Computed values

Crystal  System  Method  Remark  IR intensity per cell with the field normal to the surface [km/mol]
α-quartz SiO2(0001) surface with 9.7 geminal silanols/nm²  band of the bend of OH bonded to Si (mixed with the rock of CH3 bonded to Si; the lower in wavenumber of 2 such; one mode per cell) at the reacting site after the step O-H* + SiMe3(NMe2) → O-SiMe3* + HNMe2, A_cell = 1.4 nm²  rev-vdW-DF2  not checked against measurements; the product may have lower forms  16